DFT results

## rock salt Zn0.67Mg0.33O with Sc on 4.17% of the cation sites and compensating vacancies on 2.08% of the cation sites, stress-free, one quasi-random Zn29Mg16Sc2O48 cell
LDA results
remark: not checked against measurements
lattice constant a: 4.203 Å

## sphalerite-structure Al₀.₆₇Sc₀.₃₃N:(Mg,Si) with 8.33 at.% Mg and 8.33 at.% Si relative to all cations, fully relaxed, single Al₂₄Sc₁₆Si₄Mg₄N₄₈ SQS
LDA results
remark: not checked against measurements
lattice constant a: 4.502 Å

## polar orthorhombic (Pca21) Hf0.5Zr0.5O2 with Sr on 6.25% of the cation sites and Ta on 12.5% of the cation sites, stress-free, one quasi-random Hf13Zr13Ta4Sr2O64 cell
r²SCAN+rVV10 results
remark: not checked against measurements
lattice constant a: 5.264 Å
lattice constant b: 5.050 Å
lattice constant c: 5.104 Å

## CaTiO₃ perovskite (2 Na_Ca + 1 O vacancy per 8 f.u.), lowest-energy configuration found, zero stress, space group P1, pseudocubic axes with a ≤ b ≤ c
LDA results
remark: not checked against measurements
lattice constant a: 3.754 Å
lattice constant b: 3.764 Å
lattice constant c: 3.792 Å
volume per formula unit: 53.57 Å³